Computed values

## wurtzite AlN, Li-Li pair (Li_Al–Li_Al), charge -1, spin 1/2, about C1 symmetry, nucleus: N with 1 N at 1.40 Å, 1 Li at 1.95 Å and 2 Al at 1.95 Å, with the most spin
HSE06 results
remark: the ground state is unsure
smallest-magnitude principal value of the ¹⁴N hyperfine tensor: -3.54 MHz
principal component of A(¹⁴N) with the second-largest magnitude: -4.37 MHz
largest-magnitude principal value of the ¹⁴N hyperfine tensor: 66.6 MHz
core spin-polarisation contribution to the ¹⁴N Fermi contact term: -23.0 MHz

## wurtzite GaN, Ca-Zn pair (Ca_Ga–Zn_Ga), charge -1, spin 1/2, about Cs symmetry, nucleus: N with 4 Ga at 1.93 to 1.96 Å, 2.9 Å from the atom with the most spin, mean of 2 alike
HSE06 results
smallest-magnitude principal value of the ¹⁴N hyperfine tensor: 1.21 MHz
principal component of A(¹⁴N) with the second-largest magnitude: 1.21 MHz
largest-magnitude principal value of the ¹⁴N hyperfine tensor: 8.40 MHz
core spin-polarisation contribution to the ¹⁴N Fermi contact term: -2.29 MHz

## c-BN, C-C pair (C_B–C_B), charge +1, spin 1/2, about Cs symmetry, nucleus: N with 1 C at 1.45 Å and 3 B at 1.57 to 1.60 Å, 1.45 Å from the atom with the most spin
HSE06 results
smallest-magnitude principal value of the ¹⁴N hyperfine tensor: -3.30 MHz
principal component of A(¹⁴N) with the second-largest magnitude: -6.86 MHz
largest-magnitude principal value of the ¹⁴N hyperfine tensor: -7.56 MHz
core spin-polarisation contribution to the ¹⁴N Fermi contact term: 0.38 MHz